First-principles data

With r2SCAN, we obtain for NaLiH$_{4}$O$_{2}$BrI (space group Pm) a unit-cell edge length a of 5.463 Å, a unit-cell edge length b of 4.343 Å, a unit cell dimension c of 6.673 Å, a volumetric mass density of 2.861 g/cm^3, a mean distance to the closest neighbouring atom of 1.528 Å and an interaxial angle β in the conventional cell of 90.24 °.
With r2SCAN, we obtain for TiS$_{2}$ (space group P2$_{1}$/c) a min. optical phonon freq. at Γ (imag. as negative) of 78.26 cm⁻¹.